First-principles data

rev-vdW-DF2 predicts that MnNiS$_2$ (R3m) (remark: not the ground state) has an average volume per atom of 16.9 Å3/atom.